Simulation summary

| crystal | space group | functional | cell volume per atom [Å3/atom] |
|---|---|---|---|
| LuOCl | #129 | r2SCAN | 16.2 |